Calculated properties

| Compound | Symmetry | System | Functional | Lowest optical phonon at the zone centre (negative if imaginary) [cm⁻¹] |
|---|---|---|---|---|
| CoPt3 | Pm-3m | +3% biaxial strain in the (001) plane | HSE | 94.83 |
| ordered Ca2Pd2Zn0.5Hg0.5 | C2/m | - | PET-OMat-S (machine-learned potential) | 45.89 |
| ordered In0.5Ga0.5At3 | C2 | - | r2SCAN+D3(BJ) | 30.86 |
| Sr2SiF8 | C2/m | +3% uniaxial strain along [001], other dimensions held | GGA-PBEsol | 79.74 |